{"formula": "HfZrTiS6", "sg": "Cm", "case": "sheet, 1 layer", "xc": "r2SCAN+D3(BJ)", "cleaving energy [J/m^2]": 0.4}
{"formula": "1T-NbTe₂", "sg": "P3̄m1", "case": "2D sheet, 1-layer", "xc": "DFT (LDA)", "cleaving energy [J/m^2]": 0.3}
{"formula": "Mo2SSe2Te", "sg": "Cm", "case": "sheet, 4 layers", "xc": "HSE06+D3", "cleaving energy [J/m^2]": 0.3}
{"formula": "IrPS₃Se", "sg": "C2/m", "case": "2D sheet, 1-layer", "xc": "HSE06+D3", "cleaving energy [J/m^2]": 0.2}
{"formula": "Na₂H₆PtO₆", "sg": "P3̄", "case": "2D sheet, 2 monolayers", "xc": "rVV10", "cleaving energy [J/m^2]": 0.6}
{"formula": "SiSTe", "sg": "P21/c", "case": "sheet, 2 layers", "xc": "PET-OMAD-S+D3(BJ) (machine-learned potential)", "cleaving energy [J/m^2]": 0.4}
{"formula": "Ti₂ZrMoTe₈", "sg": "P2/m", "case": "2D sheet, 1-layer", "xc": "r2SCAN+rVV10", "remark": "not the ground state", "cleaving energy [J/m^2]": 0.4}
{"formula": "Na₂PdCl₆", "sg": "R3̄", "case": "2D sheet, 3 monolayers", "xc": "r2SCAN+D3(BJ)", "cleaving energy [J/m^2]": 0.3}
{"formula": "TeSe₂", "sg": "C2/m", "case": "2D sheet, 1-layer", "xc": "PET-MAD-S 1.6+D3(BJ) (machine-learned potential)", "cleaving energy [J/m^2]": 0.4}
{"formula": "In2SiS3", "sg": "P-1", "case": "sheet, 3 layers", "xc": "rVV10", "cleaving energy [J/m^2]": 0.5}
{"formula": "BiTe2", "sg": "C2/m", "case": "sheet, 3 layers", "xc": "r2SCAN+rVV10", "cleaving energy [J/m^2]": 0.4}
{"formula": "Nb₂WMo₂S₁₀", "sg": "Cm", "case": "2D sheet, 2 monolayers", "xc": "rVV10", "cleaving energy [J/m^2]": 0.5}